Simulation summary

Calculations on Na3(SeO3)F (R3m, no. 160) with r2SCAN yield an ε∞ of 2.56, a lowest optical phonon frequency at Γ of 125 cm-1, an ω_max(Γ) with LO–TO splitting of 791 cm-1 and a mean infrared-active phonon frequency of 226 cm-1.
Calculations on ScZr (Pm-3m) with r2SCAN yield an average volume per atom of 23.6 Å³/atom.